First-principles data

Crystal, System, Functional, Remark, Result
polar o-HfO₂ with 75% of the cations replaced by Zr, "no applied stress, Zr₂₄Hf₈O₆₄ quasirandom supercell (one configuration), homogeneous reversal via polar-spacer layer interchange", PBEsol, the same calculation in r2SCAN+rVV10 missed its lab check; another path to the same state is lower; real films switch at far lower fields, "forward-switching intrinsic Ec, from the steepest gradient of the energy–polarization path 16.9 MV/cm; backward intrinsic coercive field (maximum-slope estimate from the switching path) 16.8 MV/cm"
clean molybdenum (110) surface, "reaction MoO2Cl2 → MoO2Cl* + Cl* at a full inhibitor layer of pyrrole (bound by pyrrole → C4H4N* + ½ H2; 4.6 per nm²), less one molecule per cell,, slab cell with a surface area of 1.54 nm²", rev-vdW-DF2//r2SCAN+rVV10, "not checked against measurements; from a constrained structure, not a true saddle; the inhibitors move aside, over an unknown barrier", TS energy relative to separated reactants -1.89 eV; activation energy from the adsorbed state 2.07 eV
Ti substituting for Ru at the Σ3 (112)[1-10] symmetric tilt grain boundary in CsCl-type RuAl, 4.59 solute atoms per nm², PBEsol + Landauer transport, the same calculation in r2SCAN missed its lab check on pure metals' clean boundaries; the solute changed the boundary's structure; may not be converged, RA_doped − RA_clean 1.05 fΩ m²; area-specific resistance 1.67 fΩ m²; mean electron reflectance 69.6 %; Landauer conductance per unit cross-sectional area 0.4157 ×10¹⁵ S/m²
a free-standing (101) film of 4 cation layers cut from anatase (I41/amd) TiO2, "2×1 cell, with 1 NH3 taken up on each face per 39 Å² cell", one-shot HSE06 on r2SCAN+rVV10 orbitals and geometries, this method missed its lab check; sensitive to the arrangement of H; the k-mesh can miss a band edge, ionization energy from the bulk VBM at the surface with the higher vacuum level 6.49 eV; E_vac − E_VBM(bulk) on the side with the lower vacuum level 6.45 eV